Calculated properties

an O vacancy in amorphous InGaZnO4 of low density (5.24 g/cm³), 168-atom sample no. 6 by DD-PBE0 + transition-state theory with r2SCAN prefactors (remark: a learned potential made the glass; not checked against measurements; corrected for the glass's own relaxation) -> activation energy of the defect diffusion coefficient, charge +2, 100–400 °C 1.89 eV, log₁₀(D₀ / cm² s⁻¹) for charge state +2, 100–400 °C 0.3